{"formula": "rhombohedral W₆Ta", "sg": "R3̄", "xc": "PET-MAD-S 1.6 (machine-learned potential)", "Voigt–Reuss–Hill shear modulus [GPa]": 115.3, "Young's modulus (Voigt–Reuss–Hill average) [GPa]": 294.6, "stiffness matrix element C11 [GPa]": 374.8, "stiffness matrix element C12 [GPa]": 140.5, "stiffness matrix element C13 [GPa]": 146.6, "stiffness matrix element C33 [GPa]": 367.5}
{"formula": "(101̄0)-oriented trigonal Zn₂CdSe₃ surface", "sg": "P31m", "case": "18.4 Å thick layer", "xc": "PBEsol", "valence band maximum below the vacuum level [eV]": 5.6}
{"formula": "(1 1 0)-oriented cubic InNiPdY surface", "sg": "F4̄3m", "case": "7.0 Å thick layer", "xc": "PBEsol", "E_surf [J/m²]": 1.2}
{"formula": "tetragonal In₅PtCa", "sg": "P4/mmm", "case": "Co at the Pt position (Co_Pt), 1 in every 4 substituted", "xc": "r2SCAN+rVV10", "density of states within about 0.4 eV of the Fermi energy [states/eV per atom]": 0.326}
{"formula": "NiAsS", "sg": "Pca21", "xc": "HSE12s", "density of states within about 0.4 eV of the Fermi energy [states/eV per atom]": 0.428}
{"formula": "perovskite GaYO₃", "case": "P at the O position (P_O) (4-fold site), 1 in every 24 substituted", "xc": "HSE06", "calculated largest spacing between adjacent energy levels near the Fermi level [eV]": 2.041, "calculated ε(lowest unoccupied) − ε(highest occupied) [eV]": 2.041, "net spin magnetization integrated over the cell [μ_B]": 1, "largest on-site spin moment [μ_B]": 0.419}
{"formula": "orthorhombic RhYGe", "sg": "Pnma", "xc": "HISS", "calculated electronic band gap [eV]": 0.0}
{"formula": "rhombohedral VIn₂MgO₆", "sg": "R3", "case": "neutral Mg monovacancy (v_Mg), 40-atom supercell", "xc": "r²SCAN", "mean radial shift ⟨Δr⟩ of the defect's first neighbours (negative if inward) [Å]": 0.156, "largest displacement of a host atom [Å]": 0.194}
{"formula": "HfIr2Zn", "sg": "Fm-3m", "xc": "vdW-DF3-opt2", "density of states within about 0.2 eV of the Fermi energy [states/eV per atom]": 0.123}
{"formula": "(1 1 0)-oriented cubic Ni₂MgSb surface", "sg": "Fm3̄m", "case": "4.3 Å thick layer", "xc": "HSE06", "remark": "doubtful: it includes the strain energy of another functional's geometry", "E_surf [J/m²]": 0.8}
{"formula": "BaCuZnAl", "sg": "R3m", "case": "Si substituting for Al, 1 in 8", "xc": "PET-MAD-S 1.6 (machine-learned potential)", "ΔE_sub [eV]": 0.0}
{"formula": "Sc10Bi5Sb3Te2", "sg": "Amm2", "xc": "PET-OMat-S (machine-learned potential)", "average volume per atom [Å³/atom]": 27}